## RbSO2H (C2/m), Se dopant on an O site (Se(O)) (site 2 of 3), 1 out of 16
SevenNet-0+D3(BJ) (machine-learned potential) results
substitution energy: 3.19 eV

## Au$_{3}$Ag$_{3}$In$_{2}$ (P3m1, No. 156), neutral vacancy on the In sublattice (next to 3 Ag and 6 In), 32-atom cell
r2SCAN+SOC results
density of states within about 0.4 eV of the Fermi level: 0.324 states/eV per atom

## Cs$_{2}$NaFeH$_{6}$ (P-3m1, No. 164), (11-20) slab, 12.3 Å film
DFT (PBEsol) results
distance between the film's outermost nuclei: 11.01 Å
shortest distance between two atoms: 1.574 Å

## rutile CrO$_{2}$, (100) slab, 8.8 Å film
DFT (PBEsol) results
surface energy: 1.15 J/m²

## RbSnCl$_{3}$ (R-3, No. 148), neutral Sn antisite on the Cl site, 30-atom cell
DFT (r2SCAN) results
mean outward shift of the defect site's first shell of neighbours: -0.477 Å
largest shift of a host atom: 1.637 Å

## Mn$_{4}$Ir$_{3}$PtSn$_{4}$ (P-43m, No. 215)
TM results
remark: not the ground state
density of states within about 0.4 eV of the Fermi level: 0.757 states/eV per atom
spin polarisation near the Fermi level: -29.78 %
largest spin moment on one atom: 3.658 μB
energy of mixing from MnPtSn and MnIrSn in the F-43m structure: 2.082 meV/atom

## ZrMoZn$_{4}$ (F-43m, No. 216), neutral vacancy on the Zn sublattice, 24-atom cell
DFT (r2SCAN) results
density of states within about 0.4 eV of the Fermi level: 0.627 states/eV per atom

## MnF$_{2}$ (Pbcn, No. 60), neutral H interstitial, 24-atom cell
hybrid DFT (HSE06) results
largest shift of a host atom: 0.423 Å